When SiBr₄/Si(100)-(2×1) with OH and H on opposite ends of each dimer and every OH on the same side of the row (molecular adsorbate, areal density 0.85 nm⁻²) is calculated with RPBE-D3//r2SCAN+rVV10 (remark: not checked against measurements), the ΔE_ads (negative means binding) is -0.47 eV.
We ran HSE06-D3//r2SCAN+rVV10 on ReO3Me adsorbed on hydroxylated α-Al2O3(0001), with 15.3 bridging OH per nm² (molecular adsorbate, areal density 0.73 nm⁻²) (remark: not checked against measurements) and found that its ΔE_ads (negative means binding) is -1.07 eV.
We ran ωB97M-V//r2SCAN+rVV10 on SiH4 adsorbed on fluorinated monoclinic HfO2(-111), with 18.3 F per nm² (coverage 0.76 per nm², intact) (remark: not checked against measurements; the surface is metastable, as it has a lower form) and found that its ΔE_ads (negative means binding) is -0.34 eV.
When NO on partially silylated alpha-cristobalite SiO₂(101) with 2.4 OSiMe3 and 2.4 OH per nm² (molecular adsorbate, areal density 0.61 nm⁻²) is calculated with ωB97M-V//r2SCAN+rVV10 (remark: not checked against measurements; one of several forms of this termination; at best metastable, as a reacted form is lower in r2SCAN+rVV10), the ΔE_ads (negative means binding) is -0.25 eV.
When HfI₄ on clean Mo(110) (molecular adsorbate, areal density 0.89 nm⁻²) is calculated with rev-vdW-DF2 (remark: the same calculation in r2SCAN+rVV10 missed its lab check; partly dissociated, with a bond stretched by over 18%), the ΔE_ads (negative means binding) is -5.23 eV.
When N₂ on hydroxylated wurtzite ZnO (101̄0) with 3.0 on-top OH, 3.0 bridging OH and 3.0 co-adsorbed H₂O molecules per nm² (molecular adsorbate, areal density 0.75 nm⁻²) is calculated with HSE06-D3//r2SCAN+rVV10 (remark: not checked against measurements), the ΔE_ads (negative means binding) is -0.17 eV.
We ran rev-vdW-DF2//r2SCAN+rVV10 on SiMe3(NHSiMe3) adsorbed on β-Si3N4(0001) with 6.0 NH2 and 6.0 NH per nm² (molecular adsorbate, areal density 0.67 nm⁻²) (remark: not checked against measurements) and found that its ΔE_ads (negative means binding) is -0.55 eV.
When NH3 adsorbed on Ir(111) precovered with 3.1 acac per nm² (1.61 nm² cell, acac: acetylacetonate) is calculated with RPBE//rev-vdW-DF2 (remark: the same calculation in rev-vdW-DF2 missed its lab check on clean surfaces; the layer rearranges into a higher form than its reference, and a lower one may exist; the layer has a lower arrangement that the search missed; the search may have missed a lower arrangement of the layer), the binding energy to the surface (negative if bound) is 0.05 eV.
When Hdmpd adsorbed on Ru(0001) (Hdmpd: 2,4-dimethyl-1,3-pentadiene) is calculated with r2SCAN+rVV10//rev-vdW-DF2 (remark: the same calculation in rev-vdW-DF2 missed its lab check), the binding energy to the surface (negative if bound) is -3.00 eV and the ΔE_form (ref. CH₄(g) and H₂(g)) is 4.21 eV.